r²SCAN run on zircon (ZrSiO4), point defect Se_O (remark: this charge state isn't settled) finished: Se–Zr nearest-neighbour bond length for charge -2 = 2.44 Å, distance of the Se atom from the lattice site, charge -2 = 0.32 Å